Compound & Space group & System & Functional & Remark & Result \\
\hline
Zr4AuSnC2 & P-6m2 & neutral Sn vacancy, 32-atom cell & r2SCAN+SOC & - & DOS near EF (about ±0.4 eV) 0.603 states/eV per atom \\
monoclinic S5 Sc5 Si1 & C2/m, No. 12 & hafnium incorporated on the scandium sublattice (site 1 of 3), on 1 of 20 sublattice sites & optB88-vdW & doubtful: it includes the strain energy of another functional's geometry & ΔE_sub 0.67 eV \\
cubic F6 Sn1 Sr1 & Fm-3m, No. 225 & - & PBEsol+D3(BJ) & - & E_form -3.05 eV/atom \\
ZrAg2 & I4/mmm & (100) surface, 5.3 Å film & DFT (LDA) & doubtful & DOS near EF (about ±0.2 eV) 0.912 states/eV per atom \\